DFT results

Mo(NH$_3$)Br* dissociation to MoBr* + NH$_3$* on β-Mo$_2$N(001) (Mo/N termination) by r²SCAN+rVV10//rev-vdW-DF2 (remark: this method puts whole depositions too far uphill; the program warned about an electronic state) -> ΔE of reaction with adsorbates at infinite separation 0.06 eV
bixbyite scandium(III) oxide, Ru dopant on a Sc site, at the 8a Wyckoff position with 6 O nearest neighbours, average distance 2.12 Å by r2SCAN (remark: the spin is unsure) -> Ru local moment for q = -4 (PAW sphere) 1.03 μ_B